When the reaction O-H* + TiCl4 → O-TiCl3* + HCl at a full inhibitor layer of acetylacetone (enol) (bound by Hacac + OH* → C5H7O2* + H2O; 2.0 per nm²), less one molecule per cell, on amorphous TiO2 with 4.1 OH per nm² (1.46 nm² cell, gas at 10 Pa) is calculated with transition-state theory on r2SCAN+rVV10 (remark: not checked against measurements; one patch of a glass that a learned potential made; with estimated vibrations), the log10 of the net rate per site in s⁻¹ at 150 °C, ignoring competing reactions is 4.1, the log10 of the net rate per site in s⁻¹ at 250 °C, ignoring competing reactions is 3.6 and the log10 of the net rate per site in s⁻¹ at 350 °C, ignoring competing reactions is 3.0. When the reaction HfCp(NMe2)3 → Hf(C5H5)(NMe2)2* + NMe2* (HfCp(NMe2)3 = (cyclopentadienyl)tris(dimethylamido)hafnium) at a full inhibitor layer of octylphosphonic acid (bound by OctPO3H2 → PC8H18O3* + ½ H2; 5.7 per nm²), less one molecule per cell, on clean Ru(0001) (supercell area 1.57 nm², p_gas = 10 Pa) is calculated with transition-state theory on optB88-vdW//r2SCAN+rVV10 (remark: not checked against measurements; a surface atom is drawn up, over an unknown barrier; from a constrained structure, not a true saddle; the final products' energy is unknown; the reference layer relaxed to a lower form; with estimated vibrations), the log10 of the net rate per site in s⁻¹ at 150 °C, ignoring competing reactions is -88.0, the log10 of the net rate per site in s⁻¹ at 250 °C, ignoring competing reactions is -72.5 and the log10 of the net rate per site in s⁻¹ at 350 °C, ignoring competing reactions is -62.0. When the reaction Hf(NMe2)4 → HfC8H24N4(H)* (in which the surface's O-H bond parts, with what it took from the surface in brackets; Hf(NMe2)4 = tetrakis(dimethylamido)hafnium) at a full inhibitor layer of (dimethylamino)dimethyl(3,3,3-trifluoropropyl)silane (bound by SiMe2(C2H4CF3)(NMe2) + H* → SiC5H10F3* + C2H7N; 1.7 per nm²), less one molecule per cell, on amorphous HfO2 with 6.7 OH per nm² (1.19 nm² cell, gas at 10 Pa) is calculated with transition-state theory on rev-vdW-DF2//r2SCAN+rVV10 (remark: not checked against measurements; a product has no bond to the surface, and might desorb; one patch of a glass that a learned potential made; the product can fall back, so it assumes a further step that takes 1 s; with estimated vibrations), the log10 of the net rate per site in s⁻¹ at 150 °C, ignoring competing reactions is -10.3, the log10 of the net rate per site in s⁻¹ at 250 °C, ignoring competing reactions is -12.3 and the log10 of the net rate per site in s⁻¹ at 350 °C, ignoring competing reactions is -13.7. We ran transition-state theory on rev-vdW-DF2//r2SCAN+rVV10 on the reaction [C7H6O]* + Mo(CO)6 → [C7H6O]Mo(CO)5* + CO at a full inhibitor layer of benzaldehyde (bound by benzaldehyde → benzaldehyde*; 2.2 per nm²), less one molecule per cell, on clean TiN (100) facet (supercell area 1.78 nm², p_gas = 10 Pa) (remark: not checked against measurements; its electronic state is in doubt; with estimated vibrations) and found that its log10 of the net rate per site in s⁻¹ at 150 °C, ignoring competing reactions is 0.9, its log10 of the net rate per site in s⁻¹ at 250 °C, ignoring competing reactions is 0.4 and its log10 of the net rate per site in s⁻¹ at 350 °C, ignoring competing reactions is 0.1. We ran transition-state theory on optB88-vdW//r2SCAN+rVV10 on the reaction O-H* + MoCl5 → O-MoCl4* + HCl on α-cristobalite SiO2(101) with 4.9 Q³ silanols per nm² (supercell area 1.63 nm², p_gas = 10 Pa) (remark: r2SCAN+rVV10 missed its lab check on sticking probabilities; a lower path may exist; a proton moves first, over the path's highest saddle; includes a surface proton's move) and found that its log10 of the net rate per site in s⁻¹ at 150 °C, ignoring competing reactions is 3.6, its log10 of the net rate per site in s⁻¹ at 250 °C, ignoring competing reactions is 2.5, its log10 of the net rate per site in s⁻¹ at 350 °C, ignoring competing reactions is 1.8 and its log10 of the net rate per site in s⁻¹ at 450 °C, ignoring competing reactions is 1.3. We ran transition-state theory on optB88-vdW//r2SCAN+rVV10 on the reaction Hf(OiPr)4 → Hf(OiPr)3* + OiPr* (Hf(OiPr)4 = tetraisopropoxohafnium) at a full inhibitor layer of butanethiol (bound by BuSH → C4H9S* + ½ H2; 6.1 per nm²), less one molecule per cell, on clean W(110) (supercell area 1.48 nm², p_gas = 10 Pa) (remark: not checked against measurements; from a constrained structure, not a true saddle; the final products' energy is unknown; the reference layer relaxed to a lower form; with estimated vibrations) and found that its log10 of the net rate per site in s⁻¹ at 150 °C, ignoring competing reactions is -60.4, its log10 of the net rate per site in s⁻¹ at 250 °C, ignoring competing reactions is -49.9 and its log10 of the net rate per site in s⁻¹ at 350 °C, ignoring competing reactions is -42.8. We ran transition-state theory on optB88-vdW//r2SCAN+rVV10 on the reaction O-H* + MoCl5 → O-MoCl4* + HCl at a full inhibitor layer of octylphosphonic acid (bound by OctPO3H2 → OctPO3H2*; 4.5 per nm²), less one molecule per cell, on amorphous Al2O3 with 7.2 OH per nm² (1.11 nm² cell, gas at 10 Pa) (remark: not checked against measurements; a product has no bond to the surface, and might desorb; a surface atom is drawn up, over an unknown barrier; from a constrained structure, not a true saddle; one patch of a glass that a learned potential made; the reference layer relaxed to a lower form; the slab has a lower form; the true top may be higher; with estimated vibrations) and found that its log10 of the net rate per site in s⁻¹ at 250 °C, ignoring competing reactions is -4.1, its log10 of the net rate per site in s⁻¹ at 400 °C, ignoring competing reactions is -3.7 and its log10 of the net rate per site in s⁻¹ at 550 °C, ignoring competing reactions is -3.4. We ran transition-state theory on HSE06-D3(BJ)//r2SCAN+rVV10 on the reaction O-H* + MoCl5 → O-MoCl4* + HCl at a full inhibitor layer of bis(dimethylamino)dimethylsilane (bound by SiMe2(NMe2)2 + H* → SiC4H12N* + C2H7N; 2.0 per nm²), less one molecule per cell, on amorphous MoO3 with 4.1 OH per nm² (a model of molybdenum's native oxide) (1.46 nm² cell, gas at 10 Pa) (remark: not checked against measurements; from a constrained structure, not a true saddle; one patch of a glass that a learned potential made; the reference layer relaxed to a lower form; the top may be a constrained point on the way into the layer; with estimated vibrations) and found that its log10 of the net rate per site in s⁻¹ at 250 °C, ignoring competing reactions is 4.1, its log10 of the net rate per site in s⁻¹ at 400 °C, ignoring competing reactions is 4.1 and its log10 of the net rate per site in s⁻¹ at 550 °C, ignoring competing reactions is 4.0. When the reaction Hf(NEtMe)4 → Hf(NEtMe)3* + NEtMe* (with further changes of bonds; Hf(NEtMe)4 = tetrakis(ethylmethylamido)hafnium) on bare NiSi(010) slab cut from the Pnma cell with b as its shortest edge (supercell area 2.26 nm², p_gas = 10 Pa) is calculated with transition-state theory on optB88-vdW//r2SCAN+rVV10 (remark: r2SCAN+rVV10 missed its lab check on sticking probabilities; other bonds change too; the product can fall back, so it assumes a further step that takes 1 s; the saddle may be that of another motion; the slab has a lower form; with estimated vibrations), the log10 of the net rate per site in s⁻¹ at 150 °C, ignoring competing reactions is -10.6, the log10 of the net rate per site in s⁻¹ at 250 °C, ignoring competing reactions is -8.4, the log10 of the net rate per site in s⁻¹ at 350 °C, ignoring competing reactions is -9.0 and the log10 of the net rate per site in s⁻¹ at 450 °C, ignoring competing reactions is -10.6. We ran transition-state theory on r2SCAN+rVV10 on the reaction Hf(OiPr)4 → C12H27HfO4* + H* (by C-H scission; Hf(OiPr)4 = tetraisopropoxohafnium) on clean Cu(111) (supercell area 1.48 nm², p_gas = 10 Pa) (remark: this method missed its lab check on sticking probabilities; assumes that the H is carried off) and found that its log10 of the net rate per site in s⁻¹ at 150 °C, ignoring competing reactions is 2.7, its log10 of the net rate per site in s⁻¹ at 250 °C, ignoring competing reactions is 3.9 and its log10 of the net rate per site in s⁻¹ at 450 °C, ignoring competing reactions is 3.9. We ran transition-state theory on r2SCAN+rVV10 on the reaction Hf(OiPr)4 → C12H27HfO4* + H* (by C-H scission, on the surface's metal atoms; Hf(OiPr)4 = tetraisopropoxohafnium) on bare cubic TaN(100), distorted (1.54 nm² cell, gas at 10 Pa) (remark: this method missed its lab check on sticking probabilities; a structure isn't fully relaxed; the ideal slab's distortion is peculiar to this cell) and found that its log10 of the net rate per site in s⁻¹ at 150 °C, ignoring competing reactions is -1.3, its log10 of the net rate per site in s⁻¹ at 250 °C, ignoring competing reactions is 1.3, its log10 of the net rate per site in s⁻¹ at 350 °C, ignoring competing reactions is 3.1 and its log10 of the net rate per site in s⁻¹ at 450 °C, ignoring competing reactions is 3.9. We ran transition-state theory on rev-vdW-DF2//r2SCAN+rVV10 on the reaction Si-H* + MoO2Cl2 → Si-Cl* + MoHO2Cl on Si0.5Ge0.5(100)-2×1 surface with one hydrogen atom bonded to each end of every dimer (supercell area 1.22 nm², p_gas = 10 Pa) (remark: this method missed its lab check on sticking probabilities; one random arrangement of the alloy; with estimated vibrations) and found that its log10 of the net rate per site in s⁻¹ at 150 °C, ignoring competing reactions is -6.9, its log10 of the net rate per site in s⁻¹ at 250 °C, ignoring competing reactions is -5.7, its log10 of the net rate per site in s⁻¹ at 350 °C, ignoring competing reactions is -4.8 and its log10 of the net rate per site in s⁻¹ at 450 °C, ignoring competing reactions is -4.2. We ran transition-state theory on r2SCAN+rVV10 on the reaction Si-H* + MoCl5 → Si-Cl* + MoHCl4 on fully H-covered 4H-SiC(0001) with one adatom on each top Si site (supercell area 0.98 nm², p_gas = 10 Pa) (remark: this method missed its lab check on sticking probabilities; on the hexagonally stacked one of this polytype's two terraces) and found that its log10 of the net rate per site in s⁻¹ at 150 °C, ignoring competing reactions is -14.4, its log10 of the net rate per site in s⁻¹ at 250 °C, ignoring competing reactions is -11.8, its log10 of the net rate per site in s⁻¹ at 350 °C, ignoring competing reactions is -10.1 and its log10 of the net rate per site in s⁻¹ at 450 °C, ignoring competing reactions is -8.7. We ran transition-state theory on rev-vdW-DF2//r2SCAN+rVV10 on the reaction Mo(cht)(CO)3 → Mo(cht)(CO)2* + CO (Mo(cht)(CO)3 = tricarbonyl(cycloheptatriene)molybdenum) on w-CoO(0001) with a bridging OH density of 5.7 × 10¹⁴ cm⁻² (Co native oxide model) (supercell area 1.40 nm², p_gas = 10 Pa) (remark: this method missed its lab check on sticking probabilities; an approximate top, which may be no true saddle; includes a rearrangement of the surface; the adsorbed molecule has a nearly broken bond; the saddle may be that of another motion; this method nearly closes the oxide's gap) and found that its log10 of the net rate per site in s⁻¹ at 150 °C, ignoring competing reactions is -4.8, its log10 of the net rate per site in s⁻¹ at 250 °C, ignoring competing reactions is -3.7, its log10 of the net rate per site in s⁻¹ at 350 °C, ignoring competing reactions is -3.0 and its log10 of the net rate per site in s⁻¹ at 450 °C, ignoring competing reactions is -2.5. We ran transition-state theory on optB88-vdW//r2SCAN+rVV10 on the reaction MoCl5 → MoCl4* + Cl* at a full inhibitor layer of aniline (bound by aniline + OH* → C6H6N* + H2O; 3.3 per nm²) on hydroxylated hexagonal La2O3(0001), with 10.0 OH per nm² (1.20 nm² cell, gas at 10 Pa) (remark: not checked against measurements; a higher saddle may lie on the way; a surface atom is drawn up, over an unknown barrier; an unconfirmed saddle; other bonds change too; the adsorbed precursor is ionized, so this holds only at about one per cell; the inhibitors move aside, over an unknown barrier; the product can fall back, so it assumes a further step that takes 1 s; the slab has a lower form; the surface has many forms, and lower ones may exist; with estimated vibrations) and found that its log10 of the net rate per site in s⁻¹ at 250 °C, ignoring competing reactions is -6.8, its log10 of the net rate per site in s⁻¹ at 400 °C, ignoring competing reactions is -8.4 and its log10 of the net rate per site in s⁻¹ at 550 °C, ignoring competing reactions is -9.3. When the reaction HfCp2Me2 → C12H15Hf* + H* (by C-H scission; HfCp2Me2 = bis(cyclopentadienyl)dimethylhafnium) on clean Co(0001) (supercell area 0.84 nm², p_gas = 10 Pa) is calculated with transition-state theory on optB88-vdW//r2SCAN+rVV10 (remark: r2SCAN+rVV10 missed its lab check on sticking probabilities; assumes that the H is carried off; crowded by its periodic images; other bonds change too), the log10 of the net rate per site in s⁻¹ at 150 °C, ignoring competing reactions is 4.1, the log10 of the net rate per site in s⁻¹ at 250 °C, ignoring competing reactions is 4.1, the log10 of the net rate per site in s⁻¹ at 350 °C, ignoring competing reactions is 3.9 and the log10 of the net rate per site in s⁻¹ at 450 °C, ignoring competing reactions is 3.3.